the reaction Si2H6* → SiH3SiH2* + H* on Si-terminated tetragonal WSi2(112) precovered with 4.0 N(CH3)2 per nm², 1.24 nm² cell
functional: RPBE//rev-vdW-DF2
remark: not checked against measurements
surface reaction energy ΔE, each adsorbate in its own cell: -0.05 eV

amorphous Si2N2O surface with 1.7 NH2/nm², 3.4 OH/nm² and 3.4 NH/nm², etch step (*N)(*O)2Si(OH) + H2O(g) + H2O(g) → (*O)2Si(OH)2 + *NH + H2O(g) (H2O breaking the Si-N back bond, with a second H2O as the proton's relay), Si site with initial Si-O bond lengths of 1.62, 1.63 and 1.63 Å and Si-N of 1.71 Å, cleavage of the 1.71 Å bond, 1.18 nm² surface cell
functional: rev-vdW-DF2//r2SCAN+rVV10
remark: not checked against measurements; its edge-sharing tetrahedra may be unusually reactive; one patch of a glass that a learned potential made; one site of one small amorphous model; the surface is metastable, as it has a lower form
energy of the separated products relative to the separated reactants: -0.25 eV
reaction energy ΔEr (free reactants to adsorbed products, desorption excluded): -0.86 eV
desorption energy of the gas-phase product: 0.62 eV

the reaction CH3CH(CH3)NC(CH2)NC(CH3)CH3* → CH3CH(CH3)NC(CH2)NC(CH2)CH3* + H* on Al/Cu-terminated η2-CuAl(001) (axes b < c < a)
functional: rev-vdW-DF2
remark: not checked against measurements
surface reaction energy ΔE, each adsorbate in its own cell: -0.29 eV

amorphous SnO2, reaction Sn-O + NH3 → Sn-NH2 + H-O of one molecule with one Sn-O bond, lowest found in a search over such bonds
functional: rev-vdW-DF2 on r2SCAN+rVV10 geometries
remark: the same calculation in r2SCAN+rVV10 missed its lab check on reaction energies; a learned potential made the glass; the search is unsure in glasses with a metal
E(product) − E(empty glass) − E(free molecule): -0.62 eV

HCOOH* → CHOH* + O* on Ir(111) at a MeCp precoverage of 1.9 nm⁻², slab area 1.61 × 10⁻¹⁴ cm² per cell
functional: optB88-vdW//rev-vdW-DF2
remark: not checked against measurements
surface reaction energy ΔE, each adsorbate in its own cell: 0.17 eV

HCOOH* → HCO* + OH* on C6H6/Mo(110) (C6H6 precoverage = 1.7 nm⁻²), slab area 1.75 × 10⁻¹⁴ cm² per cell
functional: RPBE//rev-vdW-DF2
remark: not checked against measurements
surface reaction energy ΔE, each adsorbate in its own cell: -1.22 eV

the reaction SiF2(CH3)2* → SiF2CH3* + CH3* on Pt(111)
functional: optB88-vdW//rev-vdW-DF2
remark: not checked against measurements
surface reaction energy ΔE, each adsorbate in its own cell: -0.88 eV

the reaction Al(N(CH3)2)2(CH3)* → Al(N(CH3)2)(CH3)* + N(CH3)2* on Al-terminated D023-ZrAl3(110)
functional: optB88-vdW//rev-vdW-DF2
remark: this method puts whole depositions too far uphill
surface reaction energy ΔE, each adsorbate in its own cell: -0.30 eV

reaction Al(CH3CH(CH2)CH3)2(iPr-amd)* → Al(CH3CH(CH2)CH3)2* + iPr-amd* on Al-terminated Ni2Al3(10-11), iPr-amd: N,N'-diisopropylacetamidinate
functional: rev-vdW-DF2
remark: this method puts whole depositions too far uphill
surface reaction energy ΔE, each adsorbate in its own cell: -0.73 eV

amorphous SrTiO3, reaction Ti-O + HF → Ti-F + H-O of one molecule with one Ti-O bond, at one 1.8 Å bond picked as typical, with the attacked Ti bonded to 4 O, and the leaving O to 1 Ti and 3 Sr at angles of 109°, 114° and 124° to the bond
functional: r2SCAN on r2SCAN+rVV10 geometries
remark: the same calculation in r2SCAN+rVV10 missed its lab check on reaction energies; a learned potential made the glass; other bonds change too; the search is unsure in glasses with a metal; the molecule falls apart with no barrier; the attacked bond doesn't fully break
E(product) − E(empty glass) − E(free molecule): -0.78 eV

La2Si2O7 (amorphous), reaction Si-O + HBr → Si-Br + H-O of one molecule with one Si-O bond, mean from a sample of 2 typical bonds
functional: r2SCAN on r2SCAN+rVV10 geometries
remark: the same calculation in r2SCAN+rVV10 missed its lab check on reaction energies; a learned potential made the glass; the search is unsure in glasses with a metal; many such bonds gave no path
E(product) − E(empty glass) − E(free molecule): 1.33 eV

surface reaction Al(C2H5)2* → Al(C2H5)* + C2H5* on θ-phase CuAl2(101) (Al/Cu termination)
functional: rev-vdW-DF2
remark: this method puts whole depositions too far uphill
surface reaction energy ΔE, each adsorbate in its own cell: -0.14 eV